| Formula | Space group | System | Functional | Result |
|---|---|---|---|---|
| L21 GaRu2Ti | - | - | r2SCAN | density ρ 9.510 g cm⁻³; mean NN distance 2.627 Å; a-axis lattice constant 6.067 Å; mean Ru-site bond distance (CN = 8) 2.627 Å |
| SnSi3S8 | C2 | - | HSE06 | density ρ 2.619 g cm⁻³; mean NN distance 2.152 Å; a-axis lattice constant 8.077 Å; b 8.884 Å; lattice constant c 8.120 Å; β angle of the conventional unit cell 90.10 deg |
| S6Se2Ta3V | P3m1 | - | rVV10 | density ρ 6.407 g cm⁻³; mean NN distance 2.497 Å; a-axis lattice constant 3.370 Å; lattice constant c 24.87 Å; mean Ta-site bond distance (CN = 6) 2.522 Å |
| BCu2Pd6 | Fm-3m | biaxial ε∥ = +1%, (001) plane | r2SCAN | density ρ 10.29 g cm⁻³; mean NN distance 2.203 Å; minimum distance from Cu to its nearest neighbors 2.798 Å; distance from Cu to its farthest first-shell neighbor 2.833 Å; out-of-plane strain normal to (001) -1.455 % |